{"formula": "Ga3NO3", "sg": "P63/m", "case": "+2.4% biaxial strain in the (10-10) plane, other dimensions held", "xc": "GFN1-xTB (tight binding)", "elastic strain energy [meV atom⁻¹]": 9.977, "average in-plane normal stress (+ tensile, − compressive) [GPa]": 4.514}
{"formula": "MoSSe", "sg": "P6̄m2", "case": "+1.5% (0001) biaxial strain, out-of-plane dimension fixed", "xc": "PBE+D3(BJ)", "elastic strain energy [meV atom⁻¹]": 5.927, "average in-plane normal stress (+ tensile, − compressive) [GPa]": 3.605}
{"formula": "WSSe", "case": "two-dimensional structure, +2% in-plane biaxial strain", "xc": "PET-OMat-S+D3(BJ) (machine-learned potential)", "elastic strain energy [meV atom⁻¹]": 11.49, "mean normal membrane stress (tension positive) [N/m]": 2.944}
{"formula": "HfTi3O8", "sg": "Cm", "case": "-1% biaxial strain in the (100) plane", "xc": "GFN1-xTB (tight binding)", "elastic strain energy [meV atom⁻¹]": 1.222, "average in-plane normal stress (+ tensile, − compressive) [GPa]": -1.754}
{"formula": "ordered Hf₀.₂₅Zr₀.₇₅O₂", "sg": "P4̄m2", "case": "+2.25% (100) biaxial strain", "xc": "PBEsol", "elastic strain energy [meV atom⁻¹]": 9.227, "average in-plane normal stress (+ tensile, − compressive) [GPa]": 5.817}
{"formula": "ordered Mg₀.₅Zn₀.₅H₂O₂", "sg": "P2/m", "case": "+2.4% (100) biaxial strain, out-of-plane dimension fixed", "xc": "PBE+D4", "elastic strain energy [meV atom⁻¹]": 5.774, "average in-plane normal stress (+ tensile, − compressive) [GPa]": 4.444}
{"formula": "La₂SSe₂", "sg": "P6̄m2", "case": "-1.5% (101̄0) biaxial strain", "xc": "PBE", "elastic strain energy [meV atom⁻¹]": 3.370, "average in-plane normal stress (+ tensile, − compressive) [GPa]": -1.022}
{"formula": "In₃Al₃P₂As₄", "sg": "Cm", "case": "+1.6% (010) biaxial strain", "xc": "PET-OMat-S (machine-learned potential)", "elastic strain energy [meV atom⁻¹]": 4.906, "average in-plane normal stress (+ tensile, − compressive) [GPa]": 1.919}
{"formula": "RbYAl8", "sg": "C2/m", "case": "+1% biaxial strain in the (010) plane", "xc": "LDA", "elastic strain energy [meV atom⁻¹]": 1.555, "average in-plane normal stress (+ tensile, − compressive) [GPa]": 1.162}
{"formula": "Si₂GeO₆", "sg": "C222", "case": "-2% (010) biaxial strain", "xc": "rigid-ion Morse (force field)", "elastic strain energy [meV atom⁻¹]": 6.901, "average in-plane normal stress (+ tensile, − compressive) [GPa]": -3.741}
{"formula": "ordered GeSe₀.₇₅Te₀.₂₅", "sg": "Pm", "case": "-3% (001) biaxial strain, out-of-plane dimension fixed", "xc": "r²SCAN+rVV10", "elastic strain energy [meV atom⁻¹]": 15.50, "average in-plane normal stress (+ tensile, − compressive) [GPa]": -3.484}
{"formula": "NbP", "sg": "P-6m2", "case": "+0.75% biaxial strain in the (0001) plane", "xc": "PET-MAD-S 1.6 (machine-learned potential)", "elastic strain energy [meV atom⁻¹]": 1.556, "average in-plane normal stress (+ tensile, − compressive) [GPa]": 2.053}
{"formula": "ordered WGe₀.₅Si₁.₅", "sg": "I4₁md", "case": "[001] axis strained uniaxially by -1%", "xc": "LDA", "elastic strain energy [meV atom⁻¹]": 2.101, "σ_uniaxial (tensile > 0) [GPa]": -5.082}
{"formula": "Sn2Ge5Si", "sg": "P3m1", "case": "-2.4% biaxial strain in the (0001) plane", "xc": "SevenNet-l3i5 (machine-learned potential)", "elastic strain energy [meV atom⁻¹]": 8.534, "average in-plane normal stress (+ tensile, − compressive) [GPa]": -2.251}
{"formula": "ordered HfSn₀.₅Si₀.₅O₄", "sg": "I4̄m2", "case": "+1% (001) biaxial strain", "xc": "SevenNet-l3i5 (machine-learned potential)", "elastic strain energy [meV atom⁻¹]": 2.518, "average in-plane normal stress (+ tensile, − compressive) [GPa]": 3.251}
{"formula": "Ga₂Al₄As₃Sb₃", "sg": "Cm", "case": "strained +4.5% in shear between [100] and [010]", "xc": "MACE-MPA-0 (machine-learned potential)", "elastic strain energy [meV atom⁻¹]": 6.315, "shearing stress [GPa]": 1.694}
{"formula": "LiCr₂InF₈", "sg": "I422", "case": "+2.4% (001) biaxial strain", "xc": "CHGNet 0.3.0 (machine-learned potential)", "elastic strain energy [meV atom⁻¹]": 4.014, "average in-plane normal stress (+ tensile, − compressive) [GPa]": 1.920}
{"formula": "TaNbO4", "sg": "Pmmm", "case": "+2.4% uniaxial strain along [010], other dimensions held", "xc": "r²SCAN", "remark": "doubtful", "elastic strain energy [meV atom⁻¹]": 11.05}
{"formula": "CaIn₂", "sg": "P6₃/mmc", "case": "+1.2% (0001) biaxial strain", "xc": "MACE-MPA-0 (machine-learned potential)", "elastic strain energy [meV atom⁻¹]": 1.977, "average in-plane normal stress (+ tensile, − compressive) [GPa]": 0.939}
{"formula": "MoSeTe", "case": "two-dimensional structure, +3% in-plane biaxial strain", "xc": "PBE", "elastic strain energy [meV atom⁻¹]": 20.18, "mean normal membrane stress (tension positive) [N/m]": 3.108}
{"formula": "Sb₂S₃", "case": "two-dimensional structure, +1.2% uniaxial strain along the shortest lattice vector", "xc": "LDA", "elastic strain energy [meV atom⁻¹]": 0.877, "uniaxial membrane stress (negative in compression) [N/m]": 0.922}
{"formula": "BiAsSe₂Te", "case": "two-dimensional structure, +2% in-plane biaxial strain", "xc": "PBE", "elastic strain energy [meV atom⁻¹]": 5.517, "mean normal membrane stress (tension positive) [N/m]": 1.585}
{"formula": "Cd7Si", "sg": "P4/mmm", "case": "+1% uniaxial strain along [001], other dimensions held", "xc": "PET-MAD-S 1.6 (machine-learned potential)", "elastic strain energy [meV atom⁻¹]": 0.525, "σ_uniaxial (tensile > 0) [GPa]": 0.793}
{"formula": "CdZn₅S₅Se", "sg": "P3m1", "case": "-2% (112̄0) biaxial strain", "xc": "PBE+D3", "elastic strain energy [meV atom⁻¹]": 6.243, "average in-plane normal stress (+ tensile, − compressive) [GPa]": -2.233}
{"formula": "WV₃Si₂Ge₂", "sg": "Pm", "case": "strained +4.5% in shear between [010] and [100]", "xc": "PET-OMAD-S (machine-learned potential)", "elastic strain energy [meV atom⁻¹]": 0.421, "shearing stress [GPa]": 0.251}
{"formula": "TiMoGe2Si2", "sg": "C2", "case": "+2.4% biaxial strain in the (100) plane", "xc": "PET-OMat-S (machine-learned potential)", "elastic strain energy [meV atom⁻¹]": 16.95, "average in-plane normal stress (+ tensile, − compressive) [GPa]": 7.385}
{"formula": "Al5P4As", "sg": "I-4", "case": "-1% biaxial strain in the (001) plane", "xc": "GFN1-xTB (tight binding)", "elastic strain energy [meV atom⁻¹]": 1.361, "average in-plane normal stress (+ tensile, − compressive) [GPa]": -1.028}
{"formula": "Si3Ge2Sn", "sg": "Imm2", "case": "+0.5% biaxial strain in the (001) plane", "xc": "PET-OMat-S (machine-learned potential)", "elastic strain energy [meV atom⁻¹]": 0.387, "average in-plane normal stress (+ tensile, − compressive) [GPa]": 0.516}
{"formula": "SnSi3O8", "sg": "Cmmm", "case": "+2.4% uniaxial strain along [100], other dimensions held", "xc": "SCAN", "elastic strain energy [meV atom⁻¹]": 8.180, "σ_uniaxial (tensile > 0) [GPa]": 12.70}
{"formula": "In₆AlPAs₆", "sg": "Cm", "case": "+2% (010) biaxial strain, out-of-plane dimension fixed", "xc": "r²SCAN", "elastic strain energy [meV atom⁻¹]": 9.515, "average in-plane normal stress (+ tensile, − compressive) [GPa]": 2.710}
{"formula": "Sr₂AlNbO₆", "sg": "P4/mmm", "case": "+1.6% (001) biaxial strain", "xc": "LDA", "elastic strain energy [meV atom⁻¹]": 7.297, "average in-plane normal stress (+ tensile, − compressive) [GPa]": 6.256}
{"formula": "ordered Hf₀.₂₅Zr₀.₇₅N", "sg": "P6̄m2", "case": "-0.75% (0001) biaxial strain", "xc": "PBEsol", "elastic strain energy [meV atom⁻¹]": 2.692, "average in-plane normal stress (+ tensile, − compressive) [GPa]": -4.598}